First-principles data

Calculations on a Zn substitutional on Ga next to a Fe substitutional on Ga in GaN (charge -1, spin 5/2, about Cs symmetry, nucleus: Ga with 4 N at 1.94 to 1.95 Å, 3.19 Å from the atom with the most spin, mean of 2 alike, the higher in isotropic coupling's size of 2 such) with PBEsol on HSE06 geometries yield a ⁶⁹Ga nuclear quadrupole coupling eQV_zz/h of 1.92 MHz and a net unpaired spin inside the atomic Voronoi polyhedron of 0.013 electrons.
Calculations on a Mo substitutional on Ga in beta-Ga2O3 [C2/m] (charge 0, spin 3/2, on the Ga site with 6 O at a mean 2.00 Å, about Cs symmetry, nucleus: Ga with 4 O at 1.82 to 1.86 Å, 3.4 Å from the atom with the most spin, mean of 2 alike) with r2SCAN on HSE06 geometries yield a ⁶⁹Ga nuclear quadrupole coupling eQV_zz/h of 18.2 MHz and a net unpaired spin inside the atomic Voronoi polyhedron of 0.005 electrons.
Calculations on antisite Zn on the Ga sublattice next to a Hf substitutional on In in GaInO4Zn [P2/m] (Ga and Zn ordered in rows, charge +1, spin 1/2, on the In site with 6 O at a mean 2.19 Å, about Cs symmetry, nucleus: Ga with 5 O at 1.88 to 1.99 Å, 1.94 Å from the atom with the most spin) with PBEsol on HSE06 geometries (remark: not a gapped ground state in this method) yield a ⁶⁹Ga nuclear quadrupole coupling eQV_zz/h of 16.6 MHz and a net unpaired spin inside the atomic Voronoi polyhedron of -0.005 electrons.